DFT results

MnV2 (space group P-3m1, No. 164); PET-OMat-S (machine-learned potential) (remark: without LO-TO splitting); highest-frequency Γ mode without LO–TO splitting: 308 cm⁻¹
HfSe6Ti2 (space group C2/m, No. 12); SevenNet-l3i5 (machine-learned potential) (remark: without LO-TO splitting); highest-frequency Γ mode without LO–TO splitting: 251 cm⁻¹
BiCu2InSn (space group C2/m, No. 12); MACE-MPA-0 (machine-learned potential) (remark: without LO-TO splitting); highest-frequency Γ mode without LO–TO splitting: 168 cm⁻¹
Al5Cu2Ni2Si3 (space group Fmm2, No. 42); PET-OMat-S (machine-learned potential) (remark: without LO-TO splitting); highest-frequency Γ mode without LO–TO splitting: 358 cm⁻¹